Crystal & Symmetry & System & Method & Remark & Result \\
\hline
TiNiGe & Pnma, no. 62 & - & PBEsol+DMFT & - & largest long-lived d-shell local moment in the paramagnetic state 0.094 Bohr magnetons; maximum short-time (τ = 0) d-shell moment 1.626 Bohr magnetons; quasiparticle mass enhancement 1.223 \\
LiTaRuSi & F$\bar{4}$3m, no. 216 & - & PBEsol+DMFT & - & largest long-lived d-shell local moment in the paramagnetic state 0.049 Bohr magnetons; maximum short-time (τ = 0) d-shell moment 1.455 Bohr magnetons \\
CaCo$_2$O$_6$ & P$\bar{3}$1m, no. 162 & +1.5% uniaxial strain along [11-20] & PBEsol+DMFT & - & largest long-lived d-shell local moment in the paramagnetic state 1.399 Bohr magnetons; maximum short-time (τ = 0) d-shell moment 1.998 Bohr magnetons; quasiparticle mass enhancement 2.837 \\
A15 Mo3Sn & Pm-3n & - & PBEsol+DMFT & - & largest long-lived d-shell local moment in the paramagnetic state 0.070 Bohr magnetons; maximum short-time (τ = 0) d-shell moment 1.768 Bohr magnetons; quasiparticle mass enhancement 1.120 \\
PdPtSe$_2$ & Pmmm, no. 47 & on the lattice of PdPtS2 & PBEsol+DMFT & - & largest long-lived d-shell local moment in the paramagnetic state 0.000 Bohr magnetons; maximum short-time (τ = 0) d-shell moment 0.783 Bohr magnetons; quasiparticle mass enhancement 1.017 \\
V$_4$I$_3$Br$_5$ & Cm, no. 8 & - & PBEsol+DMFT & not the ground state & largest long-lived d-shell local moment in the paramagnetic state 3.005 Bohr magnetons; maximum short-time (τ = 0) d-shell moment 3.095 Bohr magnetons \\
hexagonal Fe$_3$Sn & - & - & PBEsol+DMFT & - & largest long-lived d-shell local moment in the paramagnetic state 1.880 Bohr magnetons; maximum short-time (τ = 0) d-shell moment 2.380 Bohr magnetons; quasiparticle mass enhancement 5.059 \\
CrFe$_4$Pd & F$\bar{4}$3m, no. 216 & - & PBEsol+DMFT & - & largest long-lived d-shell local moment in the paramagnetic state 4.077 Bohr magnetons; maximum short-time (τ = 0) d-shell moment 4.215 Bohr magnetons \\
MnGa$_2$S$_2$O$_2$ & C2, no. 5 & - & PBEsol+DMFT & not the ground state & largest long-lived d-shell local moment in the paramagnetic state 4.829 Bohr magnetons; maximum short-time (τ = 0) d-shell moment 4.847 Bohr magnetons \\
WPtNi & I4mm & - & PBEsol+DMFT & - & largest long-lived d-shell local moment in the paramagnetic state 0.111 Bohr magnetons; maximum short-time (τ = 0) d-shell moment 1.042 Bohr magnetons; quasiparticle mass enhancement 1.204 \\
PdSeO$_3$ & P2$_1$/m, no. 11 & -1.6% biaxial strain in the (001) plane & PBEsol+DMFT & - & largest long-lived d-shell local moment in the paramagnetic state 0.020 Bohr magnetons; maximum short-time (τ = 0) d-shell moment 0.789 Bohr magnetons \\
Nb$_5$AlC$_2$ & P$\bar{6}$m2, no. 187 & - & PBEsol+DMFT & - & largest long-lived d-shell local moment in the paramagnetic state 0.153 Bohr magnetons; maximum short-time (τ = 0) d-shell moment 1.778 Bohr magnetons; quasiparticle mass enhancement 1.098 \\
NbRuRhCu & Pmmm, no. 47 & on the lattice of NbRuNiCu & PBEsol+DMFT & - & largest long-lived d-shell local moment in the paramagnetic state 0.165 Bohr magnetons; maximum short-time (τ = 0) d-shell moment 1.700 Bohr magnetons; quasiparticle mass enhancement 1.166 \\
NbW5 & P-3m1 & - & PBEsol+DMFT & - & largest long-lived d-shell local moment in the paramagnetic state 0.000 Bohr magnetons; maximum short-time (τ = 0) d-shell moment 1.692 Bohr magnetons; quasiparticle mass enhancement 1.012 \\
LaMnFeGe2 & I-4m2 & - & PBEsol+DMFT & - & largest long-lived d-shell local moment in the paramagnetic state 3.233 Bohr magnetons; maximum short-time (τ = 0) d-shell moment 3.463 Bohr magnetons \\
L12 Pt$_3$Ni & - & - & PBEsol+DMFT & - & largest long-lived d-shell local moment in the paramagnetic state 0.484 Bohr magnetons; maximum short-time (τ = 0) d-shell moment 1.075 Bohr magnetons; quasiparticle mass enhancement 1.742 \\
MgNb$_2$O$_5$ & Cmcm, no. 63 & - & PBEsol+DMFT & - & largest long-lived d-shell local moment in the paramagnetic state 0.141 Bohr magnetons; maximum short-time (τ = 0) d-shell moment 1.417 Bohr magnetons; quasiparticle mass enhancement 1.187 \\
TiVGe & P4/nmm & - & PBEsol+DMFT & - & largest long-lived d-shell local moment in the paramagnetic state 0.153 Bohr magnetons; maximum short-time (τ = 0) d-shell moment 1.848 Bohr magnetons; quasiparticle mass enhancement 1.236 \\
TiTaNiAu & P4mm, no. 99 & - & PBEsol+DMFT & - & largest long-lived d-shell local moment in the paramagnetic state 0.063 Bohr magnetons; maximum short-time (τ = 0) d-shell moment 1.617 Bohr magnetons; quasiparticle mass enhancement 1.112 \\
ScZrRuCu & Imm2, no. 44 & - & PBEsol+DMFT & - & largest long-lived d-shell local moment in the paramagnetic state 0.024 Bohr magnetons; maximum short-time (τ = 0) d-shell moment 1.450 Bohr magnetons; quasiparticle mass enhancement 1.021 \\
MgTi2O5 & Cmcm & - & PBEsol+DMFT & - & largest long-lived d-shell local moment in the paramagnetic state 0.000 Bohr magnetons; maximum short-time (τ = 0) d-shell moment 1.200 Bohr magnetons \\
ZrHfMo & I4mm & - & PBEsol+DMFT & - & largest long-lived d-shell local moment in the paramagnetic state 0.183 Bohr magnetons; maximum short-time (τ = 0) d-shell moment 1.736 Bohr magnetons; quasiparticle mass enhancement 1.050 \\
Cu$_2$FeSiS$_4$ & I$\bar{4}$2m, no. 121 & - & PBEsol+DMFT & not the ground state & largest long-lived d-shell local moment in the paramagnetic state 3.787 Bohr magnetons; maximum short-time (τ = 0) d-shell moment 3.823 Bohr magnetons \\
LaMn$_2$Ga$_2$C & P4/mmm, no. 123 & - & PBEsol+DMFT & - & largest long-lived d-shell local moment in the paramagnetic state 1.771 Bohr magnetons; maximum short-time (τ = 0) d-shell moment 2.578 Bohr magnetons; quasiparticle mass enhancement 3.811 \\
MoAlB MAB phase & Cmcm & - & PBEsol+DMFT & - & largest long-lived d-shell local moment in the paramagnetic state 0.000 Bohr magnetons; maximum short-time (τ = 0) d-shell moment 1.704 Bohr magnetons; quasiparticle mass enhancement 1.071 \\
TiRh$_5$ & Cmmm, no. 65 & -2% uniaxial strain along [001] & PBEsol+DMFT & - & largest long-lived d-shell local moment in the paramagnetic state 0.116 Bohr magnetons; maximum short-time (τ = 0) d-shell moment 1.546 Bohr magnetons; quasiparticle mass enhancement 1.188 \\
MoTaW4 & Cmmm & - & PBEsol+DMFT & - & largest long-lived d-shell local moment in the paramagnetic state 0.052 Bohr magnetons; maximum short-time (τ = 0) d-shell moment 1.727 Bohr magnetons; quasiparticle mass enhancement 1.016 \\
Zr$_2$VCN$_2$ & Cm, no. 8 & - & PBEsol+DMFT & - & largest long-lived d-shell local moment in the paramagnetic state 0.370 Bohr magnetons; maximum short-time (τ = 0) d-shell moment 1.739 Bohr magnetons; quasiparticle mass enhancement 1.205 \\
MgCoMn$_3$O$_8$ & P6$_3$mc, no. 186 & - & PBEsol+DMFT & not the ground state & largest long-lived d-shell local moment in the paramagnetic state 2.939 Bohr magnetons; maximum short-time (τ = 0) d-shell moment 3.132 Bohr magnetons \\
LaCoNiAs$_2$ & I$\bar{4}$m2, no. 119 & -2% uniaxial strain along [001] & PBEsol+DMFT & - & largest long-lived d-shell local moment in the paramagnetic state 0.442 Bohr magnetons; maximum short-time (τ = 0) d-shell moment 1.414 Bohr magnetons; quasiparticle mass enhancement 1.551 \\
FeCo$_2$AlC & P4/mmm, no. 123 & - & PBEsol+DMFT & - & largest long-lived d-shell local moment in the paramagnetic state 0.622 Bohr magnetons; maximum short-time (τ = 0) d-shell moment 1.822 Bohr magnetons; quasiparticle mass enhancement 1.868 \\
V$_2$WSi$_6$ & C222, no. 21 & - & PBEsol+DMFT & - & largest long-lived d-shell local moment in the paramagnetic state 0.207 Bohr magnetons; maximum short-time (τ = 0) d-shell moment 1.830 Bohr magnetons; quasiparticle mass enhancement 1.186 \\